We ran r2SCAN on Al₃NiY₄ (P4/mmm, #123) and found that its ΔHf is -0.40 eV atom⁻¹.

When Cu₄Se₃S (Pmn2₁, #31) is calculated with r2SCAN, the ΔHf is -0.20 eV atom⁻¹.

When SnNi₆S₂ (I4mm, #107) is calculated with r2SCAN, the ΔHf is -0.26 eV atom⁻¹.

When PuKCsCl₆ (Cc, #9) is calculated with r2SCAN+U, the ΔHf is -2.21 eV atom⁻¹.